Computed values

With r2SCAN, we obtain for MgPd₁₄Sb (P4/mmm) a L* (CIELAB colour) of 84, an a* of 0.00, a CIELAB b* of 4 and a C* of 4.
Calculations on Ag₄CaMg (F-43m) with r2SCAN yield an occupation n_4d per Ag atom of 9.9 and an occupied Ag 4d band centre relative to EF of -4.94 eV.
With r2SCAN, we obtain for F₄HK₅ (C2/m) a mean atoms-in-molecules (AIM) basin volume for K of 20.3 Å3, a mean atoms-in-molecules (AIM) basin volume for H of 18.4 Å3 and a mean atoms-in-molecules (AIM) basin volume for F of 18.4 Å3.
Calculations on F₇Na₃Nb (Cm) with r2SCAN yield a formation energy of -3.2 eV per atom.
With r2SCAN, we obtain for BaFeNiP2 (I-4m2) a shear elastic modulus of 46.4 GPa, an E of 116 GPa, a Poisson's ratio ν of 0.25, a volumetric mass density of 5.59 g/cc, a B of 75.8 GPa and an A^U of 0.40.
Calculations on Pb₃S₂Se (C2/c) with r2SCAN + spin-orbit coupling yield a VB spin splitting of 0.00 meV, a k-linear spin-splitting coefficient of the valence band of 0.00 eV Å, an energy separation of the spin-split conduction bands of 0.00 meV and a spin-splitting coefficient α for conduction electrons of 0.00 eV Å.
Calculations on Pb3VBr8 (R-3m) with r2SCAN+U+rVV10 yield a shortest V–Br bond length of 2.70 Å and a shortest Pb–Br bond length of 3.00 Å.
With r2SCAN, we obtain for Li₃Mg₂NpS₆ (C2/m) a mean Bader effective charge QB of Li of 0.91 e, a mean Bader effective charge QB of Mg of 1.71 e, a mean Bader effective charge QB of Np of 2.05 e and a mean Bader effective charge QB of S of -1.36 e.
With r2SCAN+rVV10, we obtain for ordered VSe₀.₅S₁.₅ (Pm) a second-order elastic constant C44 of 17.7 GPa, a second-order elastic constant C55 of 15.0 GPa, a second-order elastic constant C66 of 49.8 GPa, a second-order elastic constant C15 of 1.9 GPa, a second-order elastic constant C25 of -4.5 GPa and a second-order elastic constant C35 of -0.2 GPa.
Calculations on MoPt₅ (Cmmm) with r2SCAN yield a bulk modulus K of 271 GPa.
Calculations on Ba₃O₆Pu (P2₁/c) with r2SCAN yield a m*h,b of 6.5 m_e and a hole eff. mass (c direction) of 18 m_e.
Calculations on S₄SnSr₂ (P2₁/m) with r2SCAN+rVV10 yield a formation energy of -1.6 eV per atom.
Calculations on ordered Hf₀.₅Ti₀.₅CoBi (Pm) with r2SCAN yield an a-axis hole mass mh,a of 0.85 m_e, a m*h,b of 0.90 m_e and an out-of-plane hole effective mass (⊥ ab) of 0.94 m_e.
With r2SCAN, we obtain for ScHf5Fe4 (P4/mmm) a Fermi-level DOS including spin-orbit effects of 0.37 per eV per atom and a cohesive energy including spin-orbit coupling of 5.33 eV per atom.
With r2SCAN+rVV10, we obtain for AgBrH (Fmmm) a nearest-neighbour spacing d(H–H) of 0.75 Å and a shortest Ag–Br bond length of 2.75 Å.
Calculations on As₂InPd₇Te₂ (I4/mmm) with r2SCAN yield a mean Bader effective charge QB of Pd of -0.20 e, a mean Bader effective charge QB of In of 0.82 e, a mean Bader effective charge QB of As of 0.17 e and a mean Bader effective charge QB of Te of 0.11 e.
With r2SCAN+rVV10, we obtain for C₁₆H₁₂AgClN₂O₄S (P-1) a computed VBM–CBM gap of 2.9 eV.
With r2SCAN, we obtain for Mg₂Ni₃Zn (R-3m) a second-order elastic constant C11 of 189 GPa, a second-order elastic constant C12 of 90.4 GPa, a second-order elastic constant C13 of 83.7 GPa, a second-order elastic constant C33 of 208 GPa, a second-order elastic constant C44 of 56.1 GPa and a second-order elastic constant C14 of 12.3 GPa.
With r2SCAN+rVV10, we obtain for Ac₃Cs₃PuS₈ (R-3m) a local magnetic moment on Pu of 4.03 μ_B.
Calculations on Mn2PtO6 (P321) with r2SCAN+U yield a ratio of bulk to shear moduli (K/G) of 1.83, a longitudinal sound velocity of 7.12 km/s, a shear-wave speed cs of 4.00 km/s, an average sound speed v_avg of 4.45 km/s, a Debye temperature (ΘD) of 623 K and a theoretical minimum κL of 1.9 W/m-K.
Calculations on Cu₂O₂Pr₂SeTe (P4mm) with r2SCAN shifted to the HSE06 gap (remark: 4f levels left out) yield a computed absorption onset energy minus bandgap of 0.39 eV, a photon energy at which the direct absorption coefficient reaches 10 μm⁻¹ of 3.27 eV, an α_direct at λ = 589 nm of 0.00 per μm and an ideal solar cell efficiency for a 0.5 μm thick absorber with direct absorption only of 12.5 %.
Calculations on CeFe2Si2 (I4/mmm) with r2SCAN yield an interband ε2 averaged over 800–2500 nm of 40.
Calculations on TlScI4 (C2/m) with r2SCAN+rVV10 shifted to the HSE06 gap yield a n (λ = 589 nm, E nearly ⊥ bc) of 2.33, a refractive index for 589 nm light polarised parallel to the b-axis of 2.42 and a refractive index (589 nm, 3° from c) of 2.65.
Calculations on B₄MnW₃ (Pmm2) with r2SCAN yield a W 5d PDOS at EF (states/eV/W atom) of 0.45, a Mn 3d PDOS at EF (states/eV/Mn atom) of 0.65 and a B 2p PDOS at EF (states/eV/B atom) of 0.078.